revPBE gives tetragonal ordered Li2Se0.5S0.5 (P4/mmm, tetragonal) (remark: doubtful: it includes the strain energy of another functional's geometry) an alloy formation enthalpy from the Fm-3m parent compounds Li2S and Li2Se of 6.905 meV/atom.